At the r²SCAN level, C on Ga's site at the As core of the perfect 60° dislocation in GaAs (F4̄3m, no. 216) (Burgers vector 1/2⟨110⟩, line along ⟨110⟩, glide plane (111), core structure: glide set, with a 5/7 ring and a single period, one defect per 16.0 Å of line) shows a dNN(C), bulk, q = +1 of 2.11 Å and a Löwdin partial charge of C in the bulk for the +1 charge state of -0.46 e.